{"compound": "Ti(CH3)Cl3* + H* → TiCl3* + CH4* on Al3Ti(110) (Al termination, precovered with 17.1 H per nm²)", "system": "slab cell with a surface area of 1.4 nm²", "method": "harmonic transition-state theory on r2SCAN+rVV10//rev-vdW-DF2", "remark": "the same calculation in rev-vdW-DF2 missed its lab check on clean surfaces' barriers; the layer rearranges into a higher form than its reference, and a lower one may exist; the search may have missed a lower arrangement of the layer; may be too fast, as any rise to the separated fragments isn't counted", "log10 of the forward rate constant in s⁻¹ (200 °C, per site at unit coverages)": 8.0, "log10 of the forward rate constant in s⁻¹ (300 °C, per site at unit coverages)": 8.6, "log10 of the forward rate constant in s⁻¹ (400 °C, per site at unit coverages)": 8.9}
{"compound": "clean GaN(10-10) surface", "system": "O atom (bonded to C, and to Ga of the surface) of intact adsorbed CoCp(CO)2, 1.01 nm⁻² coverage", "method": "r2SCAN ΔSCF on r2SCAN+rVV10 geometries", "remark": "not checked against measurements", "core-level O 1s binding-energy shift (relative to O bonded to C in gaseous CoCp(CO)2) [eV]": -2.22, "initial-state part of the O 1s shift (relative to O bonded to C in gaseous CoCp(CO)2) [eV]": -0.43, "final-state (screening) part of the O 1s shift (relative to O bonded to C in gaseous CoCp(CO)2) [eV]": -1.79}
{"compound": "Cl2 on fluorinated bixbyite In2O3(111) (3.4 bridging F/nm²)", "system": "coverage 0.56 × 10¹⁴ cm⁻², molecular state", "method": "r2SCAN+rVV10", "deformation energy of the surface [eV]": 0.05, "deformation energy of the adsorbate [eV]": 0.01, "interaction energy of the deformed adsorbate and surface [eV]": -0.73, "nonlocal dispersion term of the adsorption energy [eV]": -0.23, "zero-point energy change on adsorption [eV]": 0.02, "highest harmonic wavenumber of the adsorbate [cm-1]": 484}
{"compound": "4H-SiC(0001) slab whose top Si atoms each carry one H, after adsorbing 3.1 HCl per nm²", "system": "0.98 nm² slab cell", "method": "r2SCAN+rVV10", "remark": "a rebuilt layer, which a real surface needn't reach; on the hexagonally stacked one of this polytype's two terraces", "mean Bader charge before the modification (lifted surface C bonded to 2 H of the added atoms) [e]": -2.89, "mean Bader charge after the modification (lifted surface C bonded to 2 H of the added atoms) [e]": -0.75, "mean length of the intact back bonds to Si before the modification (lifted surface C bonded to 2 H of the added atoms) [Å]": 1.879, "mean length of the intact back bonds to Si after the modification (lifted surface C bonded to 2 H of the added atoms) [Å]": 1.871}
{"compound": "hexagonal InN (P63mc) with Ge substituting for 6.25% of the In atoms (2.0×10²¹ cm⁻³)", "system": "periodically repeated neutral dopants, lattice constants fixed at the undoped r2SCAN values, no SOC", "method": "TASK on r2SCAN geometries", "remark": "the same calculation in HSE06 missed its lab check", "Fermi level above the valence band edge [eV]": 2.445, "rise of the absorption edge [eV]": 2.133, "optical effective mass of the electrons [m_e]": 0.528, "unscreened plasma energy [eV]": 2.29}
{"compound": "thermal ALD of Cu on Cu(111) from Cu(acac)2, then N2H4", "system": "doses: 10 Pa for 2 s then 100 Pa for 10 s, with 5 s purges, acac: acetylacetonate", "method": "a mean-field microkinetic model on r2SCAN+rVV10//rev-vdW-DF2 (worse than guessing on published processes)", "remark": "this model missed its lab check; the precursor already loosens a ligand as it lands; the model has no sink for the precursor's carbon, so any that stays limits growth; near this end, the cycles swing, perhaps falsely, and their mean is taken", "lowest temperature of the ALD window (scanned from 50 to 400 °C) [°C]": 375}
{"compound": "bare m-HfO2(001) surface", "system": "surface O atom (bonded to 2 Hf, and to C of the adsorbate; 0.1 Å above the adsorbate-free surface's top heavy atom; O-Hf 2.17 to 2.30 Å, O-adsorbate C 1.31 Å) beside reacted hexafluorobutadiene (split into C4F4 (on Hf and O) and 2 × F (on Hf)), 0.95 nm⁻² coverage", "method": "PBEsol ΔSCF on r2SCAN+rVV10 geometries", "remark": "its lab check passed, but had no case like this; the surface is metastable, as it has a lower form; other products may be lower", "core-level O 1s binding energy (from the vacuum level of the adsorbate-free surface, calibrated to one measured line) [eV]": 538.08, "core-level O 1s binding-energy shift (relative to the substrate's own line) [eV]": 1.89}
{"compound": "clean p(2×2)-reconstructed Si0.5Ge0.5(100) surface with asymmetric dimers", "system": "I atom (bonded to Si, and to Si of the surface) of intact adsorbed SiH2I2, 0.82 nm⁻² coverage", "method": "r2SCAN ΔSCF on r2SCAN+rVV10 geometries", "remark": "not checked against measurements; one random arrangement of the alloy; at best metastable, as a reacted form is lower", "core-level I 3d5/2 binding-energy shift (relative to I bonded to Si in gaseous SiH2I2) [eV]": -0.74, "initial-state part of the I 3d5/2 shift (relative to I bonded to Si in gaseous SiH2I2) [eV]": 1.47, "final-state (screening) part of the I 3d5/2 shift (relative to I bonded to Si in gaseous SiH2I2) [eV]": -2.21}
{"compound": "amorphous SiOₓ with x = 1.5 (modelled as Si44O66)", "system": "one HF molecule, at one cell's lowest site, centred 2.51 Å from the nearest atom of the undisturbed glass, closest contact H to O 1.59 Å", "method": "r2SCAN on r2SCAN+rVV10 geometries", "remark": "not checked against measurements; the glass is a bond-switching model", "solution energy (from the free gas, negative if bound) [eV]": -0.42}
{"compound": "Pca2₁ ZrO2 with Si on 3.12% and Ce on 3.12% of the cation sites", "system": "fully relaxed, one Zr30SiCeO64 special quasirandom structure (SQS), single-domain, x_1 along the long axis and x_3 along P, with P referenced to fluorite", "method": "r2SCAN+rVV10", "remark": "not checked against measurements", "elastic constant C44 [GPa]": 61, "elastic constant C55 [GPa]": 72, "elastic constant C66 [GPa]": 92}
{"compound": "the gas-phase ligand exchange ScCl3 + Ga(CH3)3 → Sc(CH3)Cl2 + Ga(CH3)2Cl", "method": "collision-limit rate theory on PW6B95-D3(BJ)//ωB97X-D3(BJ)", "remark": "not checked against measurements; no saddle was found, and the real rate may be far lower", "log10 of an upper bound on the rate constant in cm³ molecule⁻¹ s⁻¹ (100 °C, high-pressure limit)": -17.5, "log10 of an upper bound on the rate constant in cm³ molecule⁻¹ s⁻¹ (200 °C, high-pressure limit)": -15.5, "log10 of an upper bound on the rate constant in cm³ molecule⁻¹ s⁻¹ (300 °C, high-pressure limit)": -14.2, "log10 of an upper bound on the rate constant in cm³ molecule⁻¹ s⁻¹ (400 °C, high-pressure limit)": -13.2}
{"compound": "InGaZnO4 in the amorphous state", "system": "Ga atom (with a share of the trapped electrons; neighbours O at 1.87, 1.89 and 1.90 Å; nearest metal Zn at 2.63 Å; 1.89 Å from the defect) at an O vacancy holding one H (charge -1; as H on metal; the missing O was bonded to 1 Ga and 3 Zn; nearest metals Zn at 1.6 Å, Zn at 1.8 Å, Ga at 1.9 Å, Zn at 2.0 Å and In at 3.4 Å)", "method": "r²SCAN", "remark": "not checked against measurements; a learned potential made the glass; metals trap two of the electrons, and in HSE06 such forms are almost never as stable as charge +1; without the cell's charged background, about 0.2 eV higher per unit of positive charge; with the core hole its sign may differ", "initial-state Ga 1s binding-energy shift (relative to its element's mean in the defect-free film) [eV]": 0.02, "initial-state Ga 1s binding-energy shift (relative to the same atom without the defect) [eV]": -0.08}
{"compound": "a-InGaZnO (In:Ga:Zn = 1:4:1)", "system": "Ga atom (bonded to 5 O at 1.86 to 2.12 Å), pristine, quenched model 5", "method": "r²SCAN", "remark": "such values missed their lab check; a learned potential made the glass", "quadrupole coupling C_Q of ⁷¹Ga [MHz]": -28.7, "field-gradient asymmetry η": 0.60}
{"compound": "HCOOH* decomposition to COOH* and H* on the (211) face of rhodium carrying 1.7 acetylacetonate groups per square nanometer", "system": "1.78 nm² cell, acac: acetylacetonate", "method": "harmonic transition-state theory on optB88-vdW//rev-vdW-DF2", "remark": "the same calculation in rev-vdW-DF2 missed its lab check on clean surfaces' barriers; no saddle, as the path falls straight to the products", "log10 of the forward rate constant in s⁻¹ (200 °C)": 10.0, "log10 of the forward rate constant in s⁻¹ (300 °C)": 10.4, "log10 of the forward rate constant in s⁻¹ (400 °C)": 10.7, "log10 of the backward rate constant in s⁻¹ (300 °C, per site at unit coverages)": 2.8}
{"compound": "Si3H8* → SiH3SiH2* + SiH3* step on a mixed Co/Si-terminated CoSi(100) slab carrying 4.3 co-adsorbed PF3 per nm²", "system": "slab cell with a surface area of 1.17 nm²", "method": "harmonic transition-state theory on optB88-vdW//rev-vdW-DF2", "remark": "the same calculation in rev-vdW-DF2 missed its lab check on clean surfaces' barriers; only an estimate, as no saddle converged", "log10 of the forward rate constant in s⁻¹ (200 °C)": -2.2, "log10 of the forward rate constant in s⁻¹ (300 °C)": 0.4, "log10 of the forward rate constant in s⁻¹ (400 °C)": 2.3, "log10 of the backward rate constant in s⁻¹ (300 °C, per site at unit coverages)": -0.4, "log10 of the reaction probability per collision from the gas (300 °C, if the layer doesn't block it)": -6.8}
{"compound": "reaction SiBrI3* → SiBrI2* + I* on Si-terminated ZrSi2(021) (axes c < a < b)", "method": "optB88-vdW//rev-vdW-DF2", "remark": "not checked against measurements; an adsorbed state has a lower form, perhaps behind a barrier", "reaction energy (each species adsorbed separately) [eV]": -1.70}
{"compound": "H3PO4-induced splitting of Ge(OH)3-OGe(OH)3 (GeO2 model cluster) at its Ge–O bond under aqueous conditions", "system": "1 extra explicit H2O, 1 M etchant, associative mechanism", "method": "B3LYP-D4/C-PCM", "remark": "this method missed its lab check", "Gibbs energy rise at 25 °C (between the two points that set ωB97M-V's barrier) [kJ/mol]": 48.2}
{"compound": "cubic magnesium aluminum oxide MgAl2O4", "space_group": "Fd-3m", "system": "spinel structure, uniaxial tension along [110], other stresses relaxed", "method": "r²SCAN", "true tensile stress (at 1% tensile strain) [GPa]": 2.81, "true tensile stress (at 2.5% tensile strain) [GPa]": 6.72, "true tensile stress (at 5% tensile strain) [GPa]": 12.6, "true tensile stress (at 7.5% tensile strain) [GPa]": 17.3, "true tensile stress (at 10% tensile strain) [GPa]": 21.0, "true tensile stress (at 12.5% tensile strain) [GPa]": 23.5}
{"compound": "near-interfacial V_O defect with one N atom added, a-HfO2 on a-InGa3Zn2O8", "system": "in the amorphous InGa3Zn2O8, 1.4 Å away from interface 1", "method": "HISS", "remark": "one site in one model; a metastable level in HSE06; the glass itself may hold the carrier; the defect moves or rebonds away from this site; a nearby site is lower; a lower state of another sort isn't counted; includes a wider rearrangement of the stack; an unsure charge correction; the same calculation in HSE06 missed its lab check", "transition level above valence band of amorphous InGa3Zn2O8 (+3/+2) [eV]": 3.12}
{"compound": "4H-SiC (P63mc) with Be on 2.78% of the C sites (1.3×10²¹ cm⁻³)", "system": "periodic array of neutral dopants, site beside 4 Si (quasi-cubic), at the undoped r2SCAN lattice, site symmetry 3m, no spin-orbit coupling", "method": "r²SCAN", "remark": "not checked against measurements; another form is close in energy, and other methods may prefer it", "shift of the conduction band edge on doping (aligned at the host's cores) [eV]": 0.133, "spectral weight kept by the conduction band edge [%]": 94, "share of the conduction band edge on Be [%]": 0.9, "spin splitting of the conduction band edge (minority minus majority) [eV]": 0.051}
{"compound": "hexagonal titanium silicide TiSi2", "space_group": "P6222", "system": "C40-type structure, tensile axis [0001], uniaxial stress state", "method": "r²SCAN", "remark": "not checked against measurements; in r2SCAN an instability sets in before the peak", "engineering tensile strain at the peak stress [%]": 20}
{"compound": "an O vacancy with added 2 H near the interface of HfO2 on Si(001)", "system": "6.5 Å into the amorphous HfO2 from interface 1, the upper (001) face of Si against HfO2", "method": "r²SCAN", "remark": "one site in one model; one charge is only metastable; the passivant doesn't stay bonded at the defect; an unsure charge correction; its depth differs with its charge; the same calculation in HSE06 missed its lab check", "transition level above valence band of Si (+4/+2) [eV]": -0.74, "transition level above valence band of Si (+3/+2) [eV]": -1.79}
{"compound": "(10-14) surface of MnCl2", "system": "reaction Mn* + 2 Cl* + THF(g) → Mn vacancy + MnCl2(THF)(g) at a top Mn atom (originally bonded to 5 Cl), 1.58 nm² slab cell", "method": "ωB97M-V//r2SCAN+rVV10", "remark": "not checked against measurements", "overall reaction energy per atom removed [eV]": 2.00}
{"compound": "reaction HfH(cyclo[CCHCHCHCH])Cl* → HfH(cyclo[CCHCHCHCH])* + Cl* on Hf/N-terminated HfN(100)", "method": "r2SCAN+rVV10//rev-vdW-DF2", "remark": "this method puts whole depositions too far uphill", "reaction energy (each species adsorbed separately) [eV]": 0.59}
{"compound": "2H-WSe2 (space group P63/mmc) with Re replacing 2% of the W atoms (3.2×10²⁰ cm⁻³)", "system": "bulk, supercell with neutral dopants, fixed undoped r2SCAN+rVV10 lattice, Wyckoff site symmetry mm2, spin-orbit coupling omitted", "method": "TASK on r2SCAN+rVV10 geometries", "remark": "not checked against measurements; another form is close in energy, and other methods may prefer it", "shift on doping of the lowest level into which the conduction band edge splits (majority spin) [eV]": -0.528, "spectral weight of the lowest level into which the conduction band edge splits (majority spin) [%]": 8, "shift on doping of the second-lowest level into which the conduction band edge splits (majority spin) [eV]": 0.018, "spectral weight of the second-lowest level into which the conduction band edge splits (majority spin) [%]": 87}
{"compound": "the gas-phase ligand exchange MoOF4 + SiH2I2 → MoOF3I + SiH2FI", "method": "CCSD(T)//ωB97X-D3(BJ)", "remark": "not checked against measurements; part of the path wasn't followed, so the barrier may be higher; its basis overbinds saddles with such heavy atoms, so the barrier is probably too low", "transition-state enthalpy at 298 K (relative to the separated reactants, singlet path) [kJ/mol]": 35.9}
{"compound": "acid hydrolysis of the Ge–O bond in Ge(OH)3-OSiH3 (a cluster model of SiGe oxide) with aqueous H3O⁺", "system": "1 extra explicit H2O, 1 M etchant, associative mechanism", "method": "r2SCAN-D4/SMD//B3LYP-D4", "remark": "this method missed its lab check; with so few waters the separated reactants lie too high, so the etchant seems too reactive", "Gibbs energy of the reactant complex relative to the separated reactants (25 °C) [kJ/mol]": 21.6, "Gibbs energy of the first intermediate relative to the separated reactants (adduct, 25 °C) [kJ/mol]": 57.6, "Gibbs energy of the second intermediate relative to the separated reactants (adduct, 25 °C) [kJ/mol]": 44.1, "Gibbs energy of the third transition state relative to the separated reactants (Ge-O breaks and H transfer, 25 °C) [kJ/mol]": 50.8, "Gibbs energy of the product complex relative to the separated reactants (25 °C) [kJ/mol]": 38.5}
{"compound": "AlN(0001), with three F for every four top Al atoms", "system": "surface Al atom (bonded to 3 N, and to N of the adsorbate; 1.8 Å below the adsorbate-free surface's top heavy atom) beside intact adsorbed NH3, coverage 1.00 per nm²", "method": "r2SCAN+rVV10", "remark": "the slab has an unscreened polarization field; a bond of the surface opens", "shortest bond length Al-N [Å]": 1.87, "longest bond length Al-N [Å]": 1.91, "bond length Al-N (to the adsorbate) [Å]": 1.95}
{"compound": "HfZrO4", "space_group": "Pc", "system": "Al on Zr's site next to a vacancy of O, polar orthorhombic phase, Hf and Zr in alternate (001) planes, charge 0, spin 1/2, on the O site with 2 Hf and 2 Zr at a mean 2.19 Å, about C1 symmetry, nucleus: Hf with 6 O at 2.03 to 2.23 Å, 3.52 Å from the atom with the most spin", "method": "HSE06", "net spin on the atom (in its Voronoi cell) [electrons]": 0.186, "net s spin on the atom (in its PAW sphere) [electrons]": 0.003, "net p spin on the atom (in its PAW sphere) [electrons]": 0.006, "net d spin on the atom (in its PAW sphere) [electrons]": 0.075}
{"compound": "orthorhombic ordered Mg0.5Zn0.5O", "space_group": "Pmc21", "system": "point defect Sc(Zn), chemically ordered alloy", "method": "DD-RSH-CAM", "distance from the Sc atom to its nearest neighbour, O (charge +1) [Å]": 1.97, "displacement of the Sc atom from the lattice site (charge +1) [Å]": 0.05}
{"compound": "indium zinc oxide (amorphous, 2 In per 1 Zn)", "system": "In atom (bonded to 6 O at 2.08 to 2.35 Å), pristine, quenched model 8", "method": "r²SCAN", "remark": "such values missed their lab check, which had only other elements; a learned potential made the glass", "quadrupole coupling C_Q of ¹¹⁵In [MHz]": -89, "field-gradient asymmetry η": 0.34}
{"compound": "AlSb (F-43m) with Ge on 3.12% of the Sb sites (5.4×10²⁰ cm⁻³)", "system": "periodic array of neutral dopants, at the undoped r2SCAN+rVV10 lattice, no spin-orbit coupling", "method": "r²SCAN", "remark": "not checked against measurements", "Fermi level below the valence band edge [eV]": 0.170, "Fermi level below the conduction band edge [eV]": 1.610}